optB88-vdW//rev-vdW-DF2 run on splitting of an adsorbed H2O2 molecule into 2 OH adspecies on Rh(111) (remark: not checked against measurements) finished: reaction energy with each species adsorbed separately = -2.83 eV
PBEsol ΔSCF on r²SCAN+rVV10 geometries run on pristine p(2×2)-reconstructed Si(100) with buckled dimers, C atom (bonded to H, N and C; one of 2 alike) of intact adsorbed pyridine, coverage 0.85 per nm² (remark: less sure, as electrons probably drifted into a level that the hole pulls down) finished: C 1s XPS peak position on a binding-energy scale zeroed at the adsorbate-free surface's vacuum level and calibrated with one measured line = 290.79 eV
r²SCAN+rVV10 run on CaMgSi2O6 in non-crystalline form, reaction Si-O + H2O → Si-OH + H-O of one molecule with one Si-O bond, at one 1.7 Å bond picked for a low transition state, with the attacked Si bonded to 5 O, and the leaving O to 2 Si at an angle of 126° to the bond, in the product (remark: a learned potential made the glass; other bonds change too) finished: Si(attacked)–O(leaving) distance = 2.73 Å, r(Si_attacked–O_molecule) = 1.74 Å, distance of the transferred hydrogen atom from the molecule's oxygen atom = 3.00 Å, distance of the transferred hydrogen atom from the leaving oxygen atom = 0.98 Å
LDA run on Y-doped antipolar orthorhombic Pbca Hf0.5Zr0.5O2 with 6.25% Y on the cation sites and 1.56% charge-compensating O vacancies on the O sites, clamped to the polar phase's (001) plane at -3% biaxial strain, in its own lowest orientation, one quasi-random Hf15Zr15Y2O63 cell (remark: not checked against measurements) finished: energy relative to the polar orthorhombic Pca2_1 film = -85.3 meV per formula unit
B2GP-PLYP-D3(BJ)//ωB97X-D3(BJ) run on the gas-phase dissociation SnH(NMe2)2 → SnH(NMe2) + NMe2 (remark: not checked against measurements) finished: ΔE_diss(0 K) = 0.97 eV
GGA-PBEsol run on amorphous Re2Al, melt-quenched (remark: not fully relaxed; a learned potential made the glass) finished: typical Al–Al nearest-neighbor distance = 2.66 Å, characteristic distance from Al to its nearest Re neighbour = 2.57 Å, typical Re–Re nearest-neighbor distance = 2.54 Å
PBEsol + non-self-consistent spin-orbit coupling run on Pt in Fm-3m, free-standing 4.07 nm thick (111) film, 18 atomic layers, 300 K, current along [10-1] (remark: not checked against measurements) finished: width-normalized ballistic conductance = 81.0 G₀/nm, Sharvin conductance per unit area = 1.54 ×10¹⁵ S/m², per-area ballistic conductance ratio (G/A)/(G/A)_bulk = 0.875, conductivity relative to bulk at the same constant relaxation time = 0.747
transition-state theory on r²SCAN+rVV10 run on Cu2O(100) with 5.6 bridging OH per nm² (a model of copper's native oxide), reaction Ru(EtCp)2 → Ru(EtCp)* + EtCp* (Ru(EtCp)2 = bis(ethylcyclopentadienyl)ruthenium), 1.43 nm² cell, gas at 10 Pa (remark: this method missed its lab check on sticking probabilities; the product can fall back, so it assumes a further step that takes 1 s; the saddle may be that of another motion; with estimated vibrations) finished: common logarithm of the net per-site reaction rate in s⁻¹ at 150 °C, competition from other reactions ignored = -33.5, common logarithm of the net per-site reaction rate in s⁻¹ at 250 °C, competition from other reactions ignored = -29.7, common logarithm of the net per-site reaction rate in s⁻¹ at 350 °C, competition from other reactions ignored = -27.1, common logarithm of the net per-site reaction rate in s⁻¹ at 450 °C, competition from other reactions ignored = -25.2
transition-state theory on rev-vdW-DF2//r²SCAN+rVV10 run on bare TiN(100), imidazole adsorbed, 1.16 nm² cell, gas at 10 Pa (remark: not checked against measurements; its electronic state is in doubt) finished: base-10 logarithm of the equilibrium fractional coverage of the intact adsorbate at 250 °C, without reactions = -3.5
r²SCAN run on ordered Hf0.5Zr0.5O2 in P-1, Na interstitial, an ordered alloy finished: Bader charge on Na for defect charge state q = +1 = 0.82 e
harmonic transition-state theory on rev-vdW-DF2 run on the reaction Si3H8* → SiH3SiH2SiH2* + H* on Si-terminated Mo3Si(110) (remark: this method missed its lab check on barriers; an adsorbate has partly split; it probably has a faster way to split) finished: log10 of the reverse reaction rate per site in s⁻¹ at unit coverages and 300 °C = 11.5
HSE06-D3(BJ)//r²SCAN+rVV10 run on hydroxylated α-cristobalite SiO2(101) (4.9 OH/nm², single silanols), etch step (*O)3Si(SH) + H2O(g) → (*O)2Si(OH)(SH) + *OH (H2O breaking the Si-O back bond), 1.63 nm² cell finished: calculated electronic band gap of the thin slab prior to the step, with surface states included = 6.45 eV, vacuum-referenced highest occupied eigenvalue of the slab prior to the step = -7.90 eV, energy of the lowest unoccupied state of the initial slab, referenced to vacuum = -1.45 eV, calculated transition-state bandgap of the thin slab with surface states = 6.16 eV, calculated gap between the highest occupied and lowest unoccupied levels of the thin slab with adsorbed products, including surface states = 6.45 eV
r²SCAN run on anatase TiO2, Sb substituting for Ti, charge +1 finished: q_Bader(O) averaged over 6 atoms 2.0 Å from the defect center = -1.22 e, q_Bader(Ti) averaged over 4 atoms 3.1 Å from the defect center = 2.33 e, q_Bader(Ti) averaged over 4 atoms 3.8 Å from the defect center = 2.33 e, atoms-in-molecules (AIM) charge of one oxygen atom 3.9 Å from the defect's center = -1.16 e, q_Bader(O) averaged over 2 atoms 4.8 Å from the defect center = -1.16 e
r²SCAN run on Be-doped antipolar orthorhombic Pbca Hf0.5Zr0.5O2 with 9.38% Be on the cation sites and 4.69% charge-compensating O vacancies on the O sites, stress-free, one quasi-random Zr15Hf14Be3O61 cell (remark: not checked against measurements) finished: energy difference from the polar Pca2_1 phase, E − E(Pca2_1) = -23.7 meV per formula unit
CCSD(T)//ωB97X-D3(BJ) run on gas-phase dissociative electron attachment e⁻ + GeMe2Br2 → GeMe2Br⁻ + Br (remark: not checked against measurements) finished: thermochemical threshold at 0 K = 1.47 eV
r²SCAN on r²SCAN+rVV10 geometries run on Mo(110) (clean surface), C atom (bonded to H, 2 C and Ru, and to Mo of the surface; one of 2 alike) of intact adsorbed RuCp2, coverage 0.89 per nm² (remark: partly dissociated, with a bond stretched by over 18%) finished: ground-state partial charge on C from Bader analysis = -0.23 e, Bader charge on C in the core-hole state, including the charge of the hole = -1.20 e, number of electrons gained by the adsorbate on core-hole formation from Bader analysis, which overestimates the charge transfer = 0.81
PBEsol on rescaled r²SCAN geometries run on TaN in P-62m, F migration by the interstitial mechanism, on the way F takes a site of N and pushes that atom out (remark: not checked against measurements; a lower path may have been missed) finished: migration energy for three-dimensional diffusion excluding zero-point energy = 4.41 eV, activation energy for three-dimensional migration including r2SCAN zero-point energy = 4.40 eV
RPBE ΔSCF on r²SCAN+rVV10 geometries run on Ru(0001) (clean surface), Ru atom (bonded to 8 C, and to 3 Ru of the surface) of intact adsorbed RuCp2, coverage 0.99 per nm² (remark: its lab check passed, but had no case like this; partly dissociated, with a bond stretched by over 18%; at best metastable, as a reacted form is lower; less sure for a transition metal in a compound) finished: binding energy of the Ru 3d5/2 photoemission line (zero at the Fermi level, calibrated using one measured line) = 279.95 eV, Ru 3d5/2 chemical shift referenced to the substrate's own Ru 3d5/2 line = -0.04 eV
RPBE run on hcp Co, Co-vacancy-assisted migration of Co-site Si, path: the lowest for long-range travel within one plane (remark: a rival form or path lies close; this method missed its lab check) finished: migration barrier at a hydrostatic volumetric strain of -1.5% = 0.707 eV, migration barrier at a hydrostatic volumetric strain of +1.5% = 0.653 eV, Em at -2% biaxial (001) in-plane strain = 0.760 eV, Em at +2% biaxial (001) in-plane strain = 0.600 eV, diffusion barrier for the most favourable orientation under uniaxial [100] loading, strain -1% = 0.659 eV, diffusion barrier for the most favourable orientation under uniaxial [100] loading, strain +1% = 0.654 eV
optB88-vdW//rev-vdW-DF2 run on surface step SiHOC(CH3)(CHC(CH3)(O))* → SiOC(CH3)(CHC(CH3)(O))* + H* on the Co/Si-terminated CoSi(100) surface (remark: the same calculation in rev-vdW-DF2 missed its lab check) finished: forward activation barrier from the adsorbed reactant = 0.44 eV
r²SCAN run on am-InGaZnO4, O atom (bonded to 4 In; 3.50 Å from the defect) at an O vacancy (charge +2; the missing O was bonded to 1 In and 2 Zn; nearest metals In at 2.2 Å, Zn at 2.4 Å, Zn at 2.5 Å, Ga at 2.7 Å and Ga at 2.8 Å) (remark: not checked against measurements; a learned potential made the glass; without the cell's charged background, about 0.2 eV higher per unit of positive charge; with the core hole its sign may differ) finished: initial-state O 1s core-level shift (CLS) from the mean O binding energy in the defect-free film = 0.03 eV, initial-state oxygen 1s core-electron binding energy minus that of the same atom without the defect = 0.04 eV
optB88-vdW//rev-vdW-DF2 run on NH2N* → NH2* + N* on the Hf/N-terminated HfN(100) surface (remark: the same calculation in rev-vdW-DF2 missed its lab check; the program warned about an electronic state) finished: forward activation barrier from the adsorbed reactant = 0.70 eV
a collision-limit estimate on r²SCAN-D4//PBE0-D3(BJ) run on gas-phase reaction Se(OiPr)2 → Se(OiPr) + OiPr (remark: not checked against measurements) finished: log10 of an upper bound on the high-pressure rate constant in s⁻¹ at 200 °C = -4.9, log10 of an upper bound on the high-pressure rate constant in s⁻¹ at 300 °C = -0.5, log10 of an upper bound on the high-pressure rate constant in s⁻¹ at 400 °C = 2.6
r²SCAN+rVV10 run on methyl-terminated OSG (SiCOH) with Me/Si ≈ 0.67 (Si27C18O45H54 cell), reaction Si-CH3 + H2 → Si-H + CH4 of one molecule with one Si-CH3 bond, at one 1.84 Å bond picked for a low transition state, with the attacked Si bonded to 3 O and 1 C, and the leaving C to 3 H and 1 Si at angles of 110°, 111° and 112° to the bond (remark: this method missed its lab check on reaction energies; the glass is a bond-switching model) finished: reaction Gibbs energy including by-product desorption to the gas phase at 25 °C and 1 bar of each gas = 0.12 eV, reaction Gibbs energy including by-product desorption to the gas phase at 400 °C and 1 bar of each gas = 0.08 eV, reaction Gibbs energy including by-product desorption to the gas phase at 900 °C and 1 bar of each gas = 0.08 eV